Calculated properties

r2SCAN+rVV10 with HSE06 band edges gives Fm-3m K2S(110) on Pm-3m LaAlO3(110) a valence band offset E_v(K2S) − E_v(LaAlO3) of 1.34 eV and a conduction band offset E_c(K2S) − E_c(LaAlO3) of -0.17 eV.